First-principles data

| Formula | Case | Method | Remark | H − H(separated reactants) at 298 K [kJ/mol] |
|---|---|---|---|---|
| the reactant complex of the gas-phase protolysis Nb((CH3)3CN)(N(CH3)2)3 + (CH3)2NNH2 → Nb(CH3N(CH3)NH)((CH3)3CN)(N(CH3)2)2 + HN(CH3)2 | singlet | PW6B95-D3(BJ)//ωB97X-D3(BJ) | not checked against measurements | -33.7 |
| the reactant complex of the gas-phase protolysis NbBr5 + (CH3)3CNH2 → Nb((CH3)3CNH)Br4 + HBr | singlet | PBE0-D3(BJ)//ωB97X-D3(BJ) | not checked against measurements | -110.4 |
| encounter complex for gas-phase conversion of SiF3CH3 and Al(CH3)3 into SiF2(CH3)2 and Al(CH3)2F by ligand exchange | calculated as a singlet | PW6B95-D3(BJ)//ωB97X-D3(BJ) | not checked against measurements | -28.3 |
| the product complex of the gas-phase abstraction MoBr4 + SiCl3 → MoBr3 + SiBrCl3 | quartet | r²SCAN-D4//ωB97X-D3(BJ) | not checked against measurements | -79.1 |
| reactant complex of the gas-phase reaction Mo(cyclo[CH2CHCHCHCHCHCH])(CO)2 + Si(OH)(CH3)(OSiH3)2 → MoH(cyclo[CH2CHCHCHCHCHCH])(OSi(CH3)(OSiH3)2)(CO)2 | singlet; second reactant: a molecular model of a silanol beside a methyl; surface modeled: a low-k organosilicate | PW6B95-D3(BJ)//ωB97X-D3(BJ) | not checked against measurements | -130.6 |
| reactant complex of the gas-phase abstraction Cu(P(CH3)3)(acac) + OH → Cu(CH3C(O)CHC(CH2)O)(P(CH3)3) + H2O | doublet; acac: acetylacetonate | ωB97M-V//ωB97X-D3(BJ) | not checked against measurements | -191.9 |
| product complex of the gas-phase protolysis Sc(Me-amd)3 + HCl → Sc(Me-amd)2Cl + HMe-amd | singlet; HMe-amd: N,N'-dimethylacetamidine, Me-amd: N,N'-dimethylacetamidinate | ωB97M-V//ωB97X-D3(BJ) | not checked against measurements | -151.0 |
| an intermediate of the gas-phase oxidative addition Ru(CO)3 + GeH4 → RuH(GeH3)(CO)3 | singlet, with both the old and the new bonds | ωB97M-V//ωB97X-D3(BJ) (ωB97X-V for some structures) | not checked against measurements | -118.5 |
| encounter complex for gas-phase conversion of InH2(CH3) and BH3 into InH3 and BH2CH3 by ligand exchange | calculated as a singlet | PBE0-D3(BJ)//ωB97X-D3(BJ) | not checked against measurements | -152.6 |
| encounter complex in the gas-phase protolytic reaction of MoOF4 with H2O2 yielding MoO(OOH)F3 and HF | calculated as a singlet | PW6B95-D3(BJ)//ωB97X-D3(BJ) | not checked against measurements | -55.4 |
| intermediate formed when WOF4 undergoes gas-phase ligand exchange with TiCl4 to yield WOClF3 and TiCl3F | singlet state, old and new bonds both present | PW6B95-D3(BJ)//ωB97X-D3(BJ) | not checked against measurements | -27.9 |
| product complex of the gas-phase protolysis Ir(MeCp)(cod) + N2H4 → Ir(NH2NH)(cod) + MeCpH | singlet; MeCpH: 1-methylcyclopentadiene, cod: 1,5-cyclooctadiene | r²SCAN-D4//ωB97X-D3(BJ) | not checked against measurements | 44.9 |
| the reactant complex of the gas-phase ligand exchange InH2F + AlH3 → InH3 + AlH2F | singlet | PW6B95-D3(BJ)//ωB97X-D3(BJ) | not checked against measurements | -95.2 |
| intermediate of the gas-phase ligand exchange W((CH3)3CN)2(N(CH3)2)2 + BH3 → WH((CH3)3CN)2(N(CH3)2) + BH2N(CH3)2 | singlet state, old and new bonds both present | r²SCAN-D4//ωB97X-D3(BJ) | not checked against measurements | -162.7 |
| reactant complex of the gas-phase oxidative addition Cu(hfac) + HCl → CuH(hfac)Cl | singlet; hfac: hexafluoroacetylacetonate | PBE0-D3(BJ)//ωB97X-D3(BJ) | not checked against measurements | -62.4 |
| reactant complex of the gas-phase ligand exchange Rh(acac)(cod) + Al(CH3)2Cl → Rh(cod)Cl + Al(acac)(CH3)2 | singlet; acac: acetylacetonate, cod: 1,5-cyclooctadiene | r²SCAN-D4//ωB97X-D3(BJ) | not checked against measurements | -90.1 |
| intermediate formed when WH2Cl4 undergoes gas-phase ligand exchange with BH3 to yield WH3Cl3 and BH2Cl | singlet state, old and new bonds both present | PW6B95-D3(BJ)//ωB97X-D3(BJ) | not checked against measurements | -122.8 |
| encounter complex for gas-phase conversion of MoO2F2 and SiH(CH3)3 into MoH(O)2F and SiF(CH3)3 by ligand exchange | calculated as a singlet | ωB97M-V//ωB97X-D3(BJ) | not checked against measurements | -18.4 |
| the reactant complex of the gas-phase ligand exchange TaH2(CH3)Cl2 + AlH3 → TaH3Cl2 + AlH2(CH3) | singlet | PBE0-D3(BJ)//ωB97X-D3(BJ) | not checked against measurements | -154.5 |
| the product complex of the gas-phase protolysis InF2I + HI → InFI2 + HF | singlet | r²SCAN-D4//ωB97X-D3(BJ) | not checked against measurements | -141.5 |
| post-reaction complex of the gas-phase protolysis WH3Br2 + H2 → WH4Br + HBr | 2S+1 = 2 | ωB97M-V//ωB97X-D3(BJ) | not checked against measurements; strong spin-orbit coupling is left out | 106.0 |
| the reactant complex of the gas-phase protolysis Pt(CH3O)(CH3)2Cp + CH3OH → Pt(CH3O)2(CH3)Cp + CH4 | singlet | ωB97M-V//ωB97X-D3(BJ) | not checked against measurements | -45.0 |
| intermediate of the gas-phase ligand exchange Ta(N(CH3)2)5 + SiH2Cl2 → Ta(N(CH3)2)4Cl + SiH2ClN(CH3)2 | singlet state, old and new bonds both present | ωB97M-V//ωB97X-D3(BJ) | not checked against measurements | -24.9 |
| intermediate of the gas-phase oxidative addition Ru(acac)2(CO) + N2H4 → Ru(acac)2(NH2)2(CO) | singlet, with both the old and the new bonds; acac: acetylacetonate | PBE0-D3(BJ)//ωB97X-D3(BJ) | not checked against measurements | -29.1 |